DFT results

zinc-blende GaSb [F-43m] by GGA-PBE -> average volume per atom 30 A^3/atom
Ti$_{2}$HfC$_{2}$N [I4mm] by PET-OMat-S (machine-learned potential) -> elastic stiffness constant C$_{44}$ 164.4 GPa, Poisson's ratio from the Hill-averaged bulk and shear moduli 0.210, longitudinal sound speed in the polycrystalline material 7.744 km s⁻¹, transverse sound velocity v$_{t}$ of the polycrystalline aggregate 4.693 km s⁻¹, Debye temperature from elastic constants 697.0 K
T2-MgAl$_{2}$C$_{2}$, +0.8% biaxial strain in the (11-20) plane by GGA-PBEsol -> strain perpendicular to the (11$\bar{2}$0) plane -0.323 %
KO$_{3}$Br [R3m] by PBE+D3(BJ) (remark: doubtful: it includes the strain energy of another functional's geometry) -> E$_{form}$ -0.7 eV per atom [observed: formation enthalpy -359.8 kJ/mol (298 K)]
intermetallic WCu$_{2}$Pt [P4/mmm] by PET-OMat-S (machine-learned potential) -> elastic stiffness constant C$_{44}$ 57.54 GPa, Poisson's ratio from the Hill-averaged bulk and shear moduli 0.413, longitudinal sound speed in the polycrystalline material 4.073 km s⁻¹, transverse sound velocity v$_{t}$ of the polycrystalline aggregate 1.568 km s⁻¹, Debye temperature from elastic constants 219.1 K
Ti$_{2}$VC$_{2}$N [I4mm] by r²SCAN -> density of states within about 0.2 eV of the Fermi energy 0.417 states/eV per atom, G$_{VRH}$ 211.9 GPa, Young's modulus (Voigt–Reuss–Hill average) 511.2 GPa, elastic stiffness constant C$_{11}$ 581.9 GPa, elastic stiffness constant C$_{12}$ 171.7 GPa, elastic stiffness constant C$_{13}$ 138.8 GPa
InAlN$_{2}$ (indium aluminum nitride) [R$\bar{3}$m], +2% biaxial strain in the (0001) plane by PET-OMat-S (machine-learned potential) -> E$_{strain}$ 12.02 meV/atom, average in-plane stress (tensile positive) 8.628 GPa
NbWC$_{2}$ (niobium tungsten carbide) [P$\bar{6}$m2] by SevenNet-l3i5 (machine-learned potential) -> average volume per atom 11 A^3/atom
GaBP2 [P3m1], +2% biaxial strain in the (0001) plane by HSE06@PBE -> calculated minimum direct band gap 1.630 eV
ScInN2 [P-4m2], -2% biaxial strain in the (001) plane by GGA-PBEsol -> elastic stiffness constant C$_{33}$ 196.1 GPa, elastic stiffness constant C$_{44}$ 56.77 GPa, E$_{strain}$ 5.253 meV/atom, average in-plane stress (tensile positive) -2.826 GPa, Poisson's ratio from the Hill-averaged bulk and shear moduli 0.376, longitudinal sound speed in the polycrystalline material 6.169 km s⁻¹
intermetallic ScIn$_{3}$ [Pm$\bar{3}$m], on the lattice of LaIn3 by GGA-PBEsol (remark: doubtful) -> density of states within about 0.2 eV of the Fermi energy 0.530 states/eV per atom
gamma-TiAl [P4/mmm], -3% biaxial strain in the (001) plane by GGA-PBEsol -> lowest ω$_{opt}$(Γ) (< 0 if imaginary) 264.6 1/cm
intermetallic Ti$_{2}$Ga [P6$_{3}$/mmc], -1.5% biaxial strain in the (0001) plane by GGA-PBEsol -> ρ(300 K) 53 uOhm cm
ZnGa$_{2}$Se$_{4}$ (zinc gallium selenide) [I$\bar{4}$], on the lattice of ZnIn2Se4 by DFT-LDA -> calculated minimum direct band gap 1.005 eV [observed: unstrained ZnGa2Se4 (defect chalcopyrite, I-4): band gap 2.2 eV (298 K, approximate)]
KNa2CuO2 [I4mm], at 8 GPa by HSE -> calculated minimum direct band gap 3.902 eV
β-cristobalite SiO$_{2}$ [I$\bar{4}$2d] by PET-OMAD-S (machine-learned potential) -> lowest ω$_{opt}$(Γ) (< 0 if imaginary) 130.5 1/cm